First-principles data

| Compound | Symmetry | Case | Theory | Remark | Result |
|---|---|---|---|---|---|
| Tl3TeO3F3 | R3, no. 146 | point defect Zn_{Tl} (next to 3 F and 3 O), substituted fraction x = 1/9 | PBEsol | - | computed widest gap near the Fermi level 1.085 eV; computed gap between filled and empty levels 0.207 eV |
| LaIrSbO6 | P312, no. 149 | (11-20)-oriented surface, 5.3 Å thin film | r²SCAN | - | magnetic moment 0.1 μB/atom |
| ZrCoBC | P4/nmm, no. 129 | (100)-oriented surface, 5.0 Å thin film | vdW-DF3-opt1 | - | work function 4.5 eV |
| AgCrO3F | C2/m, no. 12 | - | rVV10 | doubtful | electron effective mass 2.80 m_e |
| SnH2F2 | P21, no. 4 | - | DD-RSH-CAM | - | computed widest gap near the Fermi level 6.187 eV; computed gap between filled and empty levels 6.187 eV |
| FeCoAl2 | I41/amd, no. 141 | point defect Ni_{Fe}, doped with 25% nickel | LDA | - | density of states within about 0.4 eV of the Fermi level 0.702 states/eV per atom; net spin moment of the cell 0.000 μB; largest spin moment on one atom 0.000 μB |
| MnCu4S5 | I-4, no. 82 | - | BEEF-vdW | - | density of states within about 0.2 eV of the Fermi level 0.486 states/eV per atom; spin polarisation near the Fermi level 32.30 %; largest spin moment on one atom 1.818 μB |
| MnFeSi | P-62m, no. 189 | (10-10)-oriented surface, 16.4 Å thin film | HSE06 | doubtful: it includes the strain energy of another functional's geometry | surface energy 1.9 J/m2 |
| Nb3C2 | C2/m | - | PBEsol | - | density of states within about 0.4 eV of the Fermi level 0.416 states/eV per atom |
| rhombohedral Sb2Te3 | R-3m | Si substituting for Te (3-fold site), 16.7% Si | r2SCAN+rVV10 | - | lattice constant a 4.155 Å; lattice constant c 30.70 Å; mean distance from the doped site to its 3 nearest neighbours 2.668 Å; change in volume per atom -7.138 % |
| LaPdAuSn2 | P4/nmm, no. 129 | - | PET-MAD-S 1.6 (machine-learned potential) | without LO-TO splitting | highest zone-center phonon 204 cm-1 |
| V3PdCu | I4mm, no. 107 | - | r²SCAN | - | lattice constant a 3.018 Å; lattice constant c 14.47 Å |